Task: estimate the AM05 result for a Zn atom occupying a Co lattice site (next to 4 Co, 4 Ni and 4 Pt) in Co3Pt2Ni3 intermetallic (P4mm) (16.7% Zn-doped).
Answer: density of electronic states g(E) within roughly 0.4 eV on either side of the Fermi level 1.233 states/eV per atom, spin polarisation near the Fermi level -49.99 %, net magnetic moment of the simulation cell (spin only) 13.79 Bohr magnetons and maximum local spin moment 1.777 Bohr magnetons

Task: estimate the WC result for the palladium platinum germanide PdPt3Ge4 (Pm).
Answer: density of electronic states g(E) within roughly 0.4 eV on either side of the Fermi level 0.274 states/eV per atom

Task: estimate the r2SCAN+rVV10 result for the zirconium tantalum selenide Zr3TaSe8 (P2/m).
Answer: density of electronic states g(E) within roughly 0.4 eV on either side of the Fermi level 0.261 states/eV per atom

Task: estimate the LAK result for a Sb substitutional in rhombohedral Bi (R-3m) (12.5% Sb-doped) (remark: doubtful).
Answer: density of electronic states g(E) within roughly 0.4 eV on either side of the Fermi level 0.138 states/eV per atom

Q: What does PBE+D3(BJ) give for Zr2S2SeTe (P3m1)?
A: The density of electronic states g(E) within roughly 0.4 eV on either side of the Fermi level is 0.546 states/eV per atom.

Q: What does AM05 give for C1 Mo3 N3 Ti1 (P3m1)?
A: The density of electronic states g(E) within roughly 0.4 eV on either side of the Fermi level is 0.470 states/eV per atom, the spin polarisation near the Fermi level is -2.97 % and the maximum local spin moment is 0.231 Bohr magnetons.

Q: What does GGA-PBE give for Au5Ga intermetallic (R32)?
A: The density of electronic states g(E) within roughly 0.4 eV on either side of the Fermi level is 0.350 states/eV per atom.

Task: estimate the GGA-PBE result for Ni substituting for Pd in EuPd2 (Fd-3m) (25% Ni) (remark: doubtful).
Answer: density of electronic states g(E) within roughly 0.4 eV on either side of the Fermi level 1.472 states/eV per atom and spin polarisation near the Fermi level 68.49 %

Task: estimate the WC result for a Cr atom occupying a Mn lattice site in Heusler MnNi2Al (25% Cr-doped).
Answer: density of electronic states g(E) within roughly 0.4 eV on either side of the Fermi level 0.796 states/eV per atom, spin polarisation near the Fermi level -12.71 %, net magnetic moment of the simulation cell (spin only) 14.47 Bohr magnetons and maximum local spin moment 3.133 Bohr magnetons

Q: What does WC give for Ag2Al3 (P-3m1)?
A: The density of electronic states g(E) within roughly 0.4 eV on either side of the Fermi level is 0.327 states/eV per atom.

Task: estimate the GGA-PBEsol result for a Bi atom occupying a Ge lattice site in C1 Ge1 Sn2 (P3m1) (site fraction 1/9).
Answer: density of electronic states g(E) within roughly 0.4 eV on either side of the Fermi level 0.266 states/eV per atom

Q: What does GGA-PBEsol give for a W atom occupying a Sc lattice site in CsCl-type ScCu (site fraction 1/16)?
A: The density of electronic states g(E) within roughly 0.4 eV on either side of the Fermi level is 0.864 states/eV per atom.